Calculated properties

Within r²SCAN, Al4SiC2 (#6) is found to have a volumetric mass density of 2.88 g/cm^3, a decomposition energy (negative if stable) of 81 meV per atom and a total density of states (TDOS) at EF of 0.14 per eV per atom. Within r²SCAN+rVV10, MgGe2Se5 (#4) is found to have a volumetric mass density of 4.57 g/cm^3, a decomposition energy (negative if stable) of 53 meV per atom and an E_coh of 3.48 eV per atom. Li5MgSbTe2 (#164) was studied in r²SCAN+rVV10, where its volumetric mass density equals 3.45 g/cm^3, its decomposition energy (negative if stable) equals 4 meV per atom and its E_coh equals 2.98 eV per atom. Hf4S5 (#8) (spin-paired calculation) was studied in r²SCAN+rVV10, where its volumetric mass density equals 8.77 g/cm^3 and its total density of states (TDOS) at EF equals 0.281 per eV per atom.